Calculated properties

r2SCAN+rVV10 predicts that the TiPd₃(100) surface (space group No. 139) (9.7 Å slab) has a vacuum work function of 4.53 eV.